Calculated properties

Formula, Symmetry, System, Functional, Remark, Result, experiment
MgCd3Se3Te, P3m1, "(11-20) surface plane, thickness t = 8.7 Å", hybrid DFT (HSE06), -, theoretical min. direct gap 2.416 eV, -
orthorhombic CsO4I, Pnma, "(001) surface plane, thickness t = 7.2 Å", HSE03+SOC, -, electron affinity (EA) 3.8 eV, -
rhombohedral Bi2Se3, -, "Re dopant on a Bi site, 1 of 14 replaced", hybrid DFT (HSE06), -, theoretical widest band gap in the vicinity of the Fermi level 0.204 eV; cell spin magnetic moment 2.007 Bohr magnetons; maximum spin magnetic moment on a single atom 1.549 Bohr magnetons, "undoped Bi2Se3 (tetradymite, R-3m): band gap 0.27 eV (298 K)"
Th-Pd-In compound Th2Pd2In, P4/mbm, "(100) surface plane, thickness t = 11.7 Å", HSE03, -, theoretical energy band gap 0.0 eV, -
ScInZnSe3 (scandium indium zinc selenide), Cmcm, -, DFT-PBEsol, without LO-TO splitting, highest optical phonon frequency at Γ 259 cm⁻¹, -
Mg4PtPdGe2 (magnesium platinum palladium germanide), P-6m2, "(11-20) surface plane, thickness t = 8.8 Å", MS-B86bl, doubtful, E_vac − EF 4.0 eV, -
LaGaAl2O6 (lanthanum gallium aluminum oxide), P-1, -, DFT-PBEsol, -, CBM effective mass 0.43 m_e, -
GdCu2In, Fm-3m, "(110) surface, 4.6 Å film", DFT (r2SCAN), doubtful: it includes the strain energy of another functional's geometry, surface energy 1.2 J m⁻², -
Cr-Fe-Ga compound CrFe8Ga3, P-1, intermediate pair, PET-OMat-S (machine-learned potential), -, E_int of the pair (< 0 for attraction) -0.165 eV, -
HPbOI, C2/m, "neutral H vacancy, 32-atom cell, from the pure elements", rVV10, -, energy of formation 2.3 eV, -
Nb-W-Mo compound Nb3W2Mo2, R-3m, "(10-11) surface plane, thickness t = 3.8 Å", DFT-PBEsol, -, density of states within about 0.2 eV of the Fermi energy 1.303 states/eV per atom, -
Ta2O5 (tantalum oxide), Pmmn, "Sb dopant on a Ta site, 6.25% Sb-doped", hybrid DFT (HSE06), -, cell parameter a 3.838 Å; cell length b 12.99 Å; length of lattice vector c 3.856 Å; mean dopant–neighbour distance over the 6 closest atoms 1.975 Å; ΔV_atom/V_atom -0.244 %, -
SnGe6 (tin germanide), R-3m, "neutral Ge vacancy (site 5 of 6), 42-site supercell", hybrid DFT (HSE06), -, density of states within about 0.4 eV of the Fermi energy 0.134 states/eV per atom, -
B2 IrAl, -, "Li dopant on an Ir site, 1 of 16 replaced", r2SCAN+SOC, -, density of states within about 0.4 eV of the Fermi energy 0.160 states/eV per atom, -
Zn6S5Se, C222, -, PET-OMAD-S (machine-learned potential), -, arithmetic mean of the Voigt and Reuss shear moduli 32.59 GPa; Young's modulus (Voigt–Reuss–Hill average) 85.14 GPa; Poisson's ratio from the Hill-averaged bulk and shear moduli 0.306; longitudinal sound speed in the polycrystalline material 5.130 km/s; isotropic aggregate VS 2.711 km/s; Debye temperature (elastic) 334.0 K, -
Rh-Ni-Cu compound Rh2Ni2Cu3, C2/m, -, DFT-PBEsol, -, total magnetic moment per atom 0.3 μB/atom, -
LiHTe, Pmc21, "(110) surface plane, thickness t = 11.2 Å", r2SCAN+D4, -, electron affinity (EA) 2.6 eV, -
BaAgBiSe3, P21/m, "(010) surface, 4.3 Å film", DFT-PBEsol, -, surface energy 0.4 J m⁻², -
W-Rh compound WRh5, Amm2, -, DFT-PBEsol, -, cell volume per atom 14 A^3/atom, -
Ti4In2C, I41/amd, -, hybrid DFT (HSE06), -, density of states within about 0.4 eV of the Fermi energy 0.559 states/eV per atom, -
Bi2Ge2O7, C2/m, -, r2SCAN+D3(BJ), -, cell volume per atom 14 A^3/atom, -
rutile SnO2, -, "(101) surface plane, thickness t = 13.3 Å", PBEsol+D3(BJ), doubtful: it includes the strain energy of another functional's geometry, surface energy 2.0 J m⁻², -
CoCl3 (cobalt chloride), P-31m, "2D sheet, number of layers: 4", MGGAC, -, theoretical min. direct gap 2.310 eV, -
Ti3Pt5, P4/mmm, -, DFT-PBEsol, -, formation energy per atom -0.9 eV per atom, -